Computed values

We ran PBEsol ΔSCF on r2SCAN+rVV10 geometries on a Cl atom (bonded to Si; Cl-Si 2.28 Å; one of 2 alike) of intact adsorbed Si2Cl6 on β-Si3N4(0001) with 6.0 NH2 and 6.0 NH per nm² (coverage 0.67 per nm²) (remark: not checked against measurements) and found that its Cl 2p3/2 XPS chemical shift referenced to the Cl atom bonded to Si in the free Si2Cl6 molecule is -4.06 eV. We ran LAK on r2SCAN geometries on an O atom (bonded to 2 In and 2 Ga; 3.70 Å from the defect) at an O vacancy (charge 0; the missing O was bonded to 3 Ga; nearest metals Ga at 1.7 Å, Ga at 1.9 Å, Ga at 2.4 Å, Ga at 2.8 Å and Zn at 3.3 Å) in a-InGaZnO4 (cooling rate 3 K/ps) (remark: such values missed their lab check; a learned potential made the glass) and found that its ¹⁷O quadrupolar coupling constant C_Q is 2.84 MHz. When a nearest-neighbor Cu_Zn–H_i pair in zincite (zinc oxide) (charge +1, spin 1/2, about Cs symmetry, nucleus: H with 1 O at 0.96 Å and 1 Cu at 1.99 Å, part of the defect, 1.99 Å from the atom with the most spin) is calculated with PBEsol on HSE06 geometries, the isotropic component of the ¹H hyperfine tensor is -0.01 MHz, the ¹H anisotropic hyperfine constant b (A∥ = a + 2b) is 4.28 MHz and the Voronoi spin population of the atom is -0.006 electrons. We ran HSE06 on B_i in monoclinic hafnium oxide (charge -2, spin 1/2, about C1 symmetry, nucleus: O with 3 Hf at 2.02 to 2.13 Å, 2.68 Å from the atom with the most spin) (remark: this charge is never the stable one) and found that its ¹⁷O A-tensor eigenvalue of smallest magnitude is -8.60 MHz, its ¹⁷O A-tensor eigenvalue of intermediate magnitude is -8.66 MHz, its ¹⁷O principal hyperfine coupling constant (largest in magnitude) is -22.3 MHz and its core correction A1c to the ¹⁷O Fermi-contact hyperfine coupling is 3.56 MHz. We ran r2SCAN on HSE06 geometries on B_i in boron nitride (BN) [F-43m] (charge 0, spin 1/2, about C2v symmetry, nucleus: B with 4 N at 1.52 to 1.57 Å, 4.51 Å from the atom with the most spin, mean of 4 alike) and found that its CQ(¹¹B) is 0.23 MHz and its Voronoi spin population of the atom is 0.005 electrons. We ran rev-vdW-DF2 on substitutional Ru at the Cu site 3.5 Å below the Al-terminated θ-CuAl2(001) surface and found that its vertical position of Ru above the clean surface's outermost atoms is -3.41 Å, its distance of Ru from the ideal lattice position is 0.06 Å, its distance between Ru and the closest Al atom is 2.53 Å, its distance between Ru and the closest Cu atom is 2.55 Å, its Bader charge on Ru is -3.51 e and its maximum relaxation distance of any host atom is 0.23 Å. We ran r2SCAN on a free-standing wire, 0.8 nm across and running along [2-1-10], of ruthenium (Ru) [P63/mmc] (periodic cell containing 10 atoms) (remark: this method missed its lab check on elements' work functions; magnetic here, unlike the bulk, perhaps spuriously) and found that its work function is 4.63 eV. When Lu2Zn17 [R-3m] (cell and coordinates from the r²SCAN meta-GGA) is calculated with HSE06 + Boltzmann transport with a constant mean free path (remark: the same calculation in r2SCAN missed its lab check; the mean Hall coefficient's sign depends on the scattering that is assumed), the low-field Hall coefficient R0 for H ∥ a at T = 295 K is 0.980 ×10⁻¹⁰ m³/C, the ordinary part of the weak-field Hall coefficient at 295 K for H//c (RH < 0 if electron-like) is 2.96 ×10⁻¹⁰ m³/C and the direction-averaged ordinary low-field Hall coefficient RH at 295 K (negative for electrons) is 1.64 ×10⁻¹⁰ m³/C. We ran r2SCAN+rVV10 on Pca2₁ Hf0.5Zr0.5O2 with Gd on 3.12% and Ta on 3.12% of the cation sites (fully relaxed, one Hf15Zr15GdTaO64 special quasirandom structure (SQS), single-domain, x_1 along the long axis and x_3 along P, with P referenced to fluorite) and found that its piezoelectric tensor component e33 at fixed internal coordinates is 0.64 C m⁻², its internal-relaxation part of the piezoelectric stress coefficient e33 is -2.23 C m⁻² and its elastic stiffness coefficient C33, clamped-ion contribution is 436 GPa. When a surface Rh atom (bonded to 9 Rh, and to Mo of the adsorbate; 0.1 Å above the adsorbate-free surface's top heavy atom) beside the adsorbed product of the step MoF6 → MoF5* + F* on bare Rh(111) (coverage 1.01 per nm²) is calculated with r2SCAN+rVV10 (remark: the product may have lower forms), the smallest bonded Rh–Rh distance is 2.67 Å, the d_max(Rh–Rh) is 2.78 Å and the Rh(surface)-Mo(adsorbate) bond distance is 2.25 Å. When gaseous CBr2I (name: dibromoiodomethyl radical) is calculated with B2GP-PLYP-D3(BJ)//ωB97X-D3(BJ) (remark: not checked against measurements), the vertical IP is 7.75 eV, the electron affinity (vertical) is 1.06 eV, the adiabatic electron affinity (AEA) is 2.30 eV and the VDE (anion) is 3.15 eV. We ran LAK on r2SCAN geometries on an O atom (neighbours In at 2.10 Å (which has 4 O), In at 2.24 Å (6 O), In at 2.42 Å (6 O), In at 2.50 Å (6 O); 3.35 Å from the defect) at an O vacancy (charge +1; the missing O was bonded to 4 In; nearest metals In at 2.1 Å, In at 2.2 Å, In at 2.6 Å, In at 2.6 Å and In at 3.7 Å) in amorphous oxide with a metal composition of In:Ga:Zn = 3:1:1 (remark: a learned potential made the glass; it may ionize in a larger cell; this form is never the stable one in HSE06) and found that its s-projected atomic spin population (PAW sphere) is 0.004 electrons and its l = 1 projected spin population in the atom's PAW augmentation sphere is 0.053 electrons. We ran r2SCAN-D4//PBE0-D3(BJ) on the gas-phase reaction GaMe2(OiPr) + NH3 → GaMe(NH2)(OiPr) + CH4 (remark: not checked against measurements) and found that its reaction enthalpy at 298 K is -51.9 kJ/mol. When the aqueous cleavage of the Si-N bond of SiH(NH2)2-NHSiH3 (a cluster model of hydrogen-rich nitride or polysilazane) by HF with H3O⁺ (3 further explicit waters, etchant at 1 mol/L, its parts already together, an alternative to the lowest path found, associative path) is calculated with ωB97M-V/SMD//B3LYP-D4 (remark: this method missed its lab check; ωB97M-V's Si-N barriers are far below those from measured etch rates), the Δ‡G at 25 °C (greatest increase from the reactants or any preceding local minimum) is 30.9 kJ/mol. We ran transition-state theory on optB88-vdW//r2SCAN+rVV10 on the reaction [C2H3O2]* + MoOF4 → F* + [C2H3O2]MoOF3 at a full inhibitor layer of acetic acid (bound by AcOH + OH* → C2H3O2* + H2O; 3.4 per nm²), less one molecule per cell, on amorphous SiO2 film surface with an areal OH density of 4.1/nm² (1.45 nm² supercell, gas pressure 10 Pa) (remark: not checked against measurements; one patch of a glass that a learned potential made; the slab has a lower form; with estimated vibrations) and found that its Ea,des of the gaseous product at 400 °C (Arrhenius) is 1.02 eV and its log10 of the desorption rate constant of the gaseous product in s⁻¹ at 400 °C is 11.7. When the Al(CH3)2Cl2 + RuCl(CO)3 → Ru(CH3)Cl(CO)3 + Al(CH3)Cl2 reaction with all species adsorbed on Al-terminated RuAl(100) is calculated with harmonic transition-state theory on rev-vdW-DF2 (remark: this method missed its lab check on barriers), the log10 of the forward rate coefficient in s⁻¹ per surface site at 200 °C, for unit coverages of the reactants is -7.5, the log10 of the forward rate coefficient in s⁻¹ per surface site at 300 °C, for unit coverages of the reactants is -3.8, the log10 of the forward rate coefficient in s⁻¹ per surface site at 400 °C, for unit coverages of the reactants is -1.1 and the log10 of the reverse rate coefficient in s⁻¹ per surface site at 300 °C, for unit coverages of the reacting species is 1.7.